Computed values

| crystal | symmetry | case | functional | remark | result |
|---|---|---|---|---|---|
| hexagonal Pd2Si | P-62m, No. 189 | Al_i | PBEsol on r²SCAN geometries | not checked against measurements | solution energy of Al relative to bulk Al -0.59 eV |
| hydroxylated anatase TiO2(001), with 4.7 terminal OH per nm² | - | C atom (in C11H24N3Zr; bonded to H, 2 C and Zr; one of 5 alike) of reacted ZrCp(NMe2)3 (turned into C11H24N3Zr (with H from the slab, on O)), coverage 0.78 per nm² | PBEsol ΔSCF on r²SCAN+rVV10 geometries | its lab check passed, but had no case like this; the real surface's full reconstruction is left out; other products may be lower | C 1s core ionization energy (relative to the vacuum level of the surface with no adsorbate, calibrated using one experimental peak) 289.76 eV |
| dissociation of adsorbed CH3CH2I into adsorbed CH2CH2I and H on (CH3)3CN-precovered Mo(110) (2.9 (CH3)3CN per nm²) | - | 1.75 nm² of surface per periodic cell | rev-vdW-DF2 | not checked against measurements; an adsorbed state may be short-lived | reaction energy E_rxn, non-interacting separate adsorbates -0.20 eV |
| Hg-doped GaSb (F-43m, 5.5×10²⁰ cm⁻³, 3.12% of Ga sites substituted) | - | periodically repeated neutral impurity, at the pure host's r2SCAN+rVV10 lattice constants, SOC not included | TASK on r²SCAN geometries | the same calculation in HSE06 missed its lab check | optical band gap widening of the undoped host with the same number of holes in the rigid-band model 0.504 eV; optical effective mass m*_opt (undoped host, rigid bands, same hole concentration) 0.306 m_e; unscreened Drude plasma frequency of the pure host with equivalent rigid-band hole doping 1.57 eV |
| amorphous In-Zn oxide (In:Zn = 2:1) | - | O atom (bonded to 2 In and 2 Zn; 3.17 Å from the defect) at interstitial H (charge -1; as a hydroxyl; nearest metals Zn at 2.4 Å, Zn at 2.5 Å, In at 2.7 Å, In at 2.8 Å and In at 3.0 Å) | LAK on r²SCAN geometries | such values missed their lab check; a learned potential made the glass; metals trap two of the electrons, and in HSE06 such forms are almost never as stable as charge +1; includes a lasting rearrangement of the glass | C_Q(¹⁷O) 1.98 MHz |
| gas-phase ligand exchange between V(N(CH3)2)4 and Si2H6 yielding VH(N(CH3)2)3 and CH3N(CH3)SiH2SiH3 | - | - | ωB97M-V//ωB97X-D3(BJ) | - | Eckart κ(T) for the highest transition state at T = 100 °C 1; Eckart κ(T) for the highest transition state at T = 200 °C 1; Eckart κ(T) for the highest transition state at T = 300 °C 1; Eckart κ(T) for the highest transition state at T = 400 °C 1 |
| gaseous BeCl | - | name: beryllium monochloride | binary-encounter-Bethe (BEB) theory on Hartree-Fock orbitals with an ωB97M-V threshold | this method missed its lab check | peak value of the total electron ionisation cross-section Q_ion 5.35 Å² |
| Re | P63/mmc | free-standing 0.67 nm thick (0001) film, 3 atomic layers, 300 K, current along [1-100] | r2SCAN | not checked against measurements | width-normalized ballistic conductance 15.6 G₀/nm; Sharvin conductance per unit cross section G_Sh/A 1.80 ×10¹⁵ S/m²; ballistic conductance per unit area relative to bulk 1.62; conductivity relative to bulk at the same constant relaxation time 1.61 |
| amorphous phase of InGaZnO4 (270 K/ps quench) | - | O atom (bonded to 2 In and 2 Zn; 2.42 Å from the defect) at an O vacancy with one H 2.7 Å away (charge -1; as H on metal; the missing O was bonded to 1 In, 1 Ga and 1 Zn; the metals nearest to the vacant site are In at 1.3 Å, Ga at 1.6 Å, Zn at 2.7 Å, In at 3.1 Å and Ga at 3.4 Å) | HSE06 on r²SCAN geometries | such values missed their lab check; a learned potential made the glass; metals trap two of the electrons, and in HSE06 such forms are almost never as stable as charge +1 | C_Q(¹⁷O) 1.93 MHz |
| orthorhombic Si2CN4 | Aea2, No. 41 | Au_Si | r2SCAN | the spin is unsure; this charge state isn't settled | Au local moment for q = +2 (PAW sphere) 0.30 μ_B; Au local moment for q = 0 (PAW sphere) 0.22 μ_B; Au local moment for q = -2 (PAW sphere) 0.40 μ_B |
| monoclinic ZrO2 | P21/c, No. 14 | Nb_Zr–Sc_Zr pair, charge -1, spin 1/2, about C1 symmetry, nucleus: Zr with 7 O at 2.04 to 2.29 Å, 3.41 Å from the atom with the most spin | PBEsol on HSE06 geometries | not checked against measurements | ⁹¹Zr nuclear quadrupole coupling constant (NQCC) -23.6 MHz |
| GaAs | - | Co_i, q = +1, S = 2/2, without phonon–carrier scattering, n_def = 1×10²⁰ cm⁻³ | PBEsol (partly with r²SCAN force constants) + T-matrix and Boltzmann transport | the same calculation in r2SCAN missed its lab check on dopants that give free carriers; the defect's scattering is probably a little low; leaves out scattering by the defect's spin or reorientation | lattice thermal conductivity κ_L at 300 K for a boundary mean free path of 20 nm 5.00 W m-1 K-1; lattice thermal conductivity κ_L at 300 K for a boundary mean free path of 100 nm 9.64 W m-1 K-1; lattice thermal conductivity κ_L at 300 K for a boundary mean free path of 1000 nm 16.7 W m-1 K-1 |